Calculations on Cs₃CeAc₂O₆ (C2/m) with r2SCAN+U yield an electron effective mass m* of 0.55 m0.
Calculations on Tl₅LaSe₄ (C2/m) with r2SCAN+rVV10 yield an electron effective mass m* of 0.31 m0.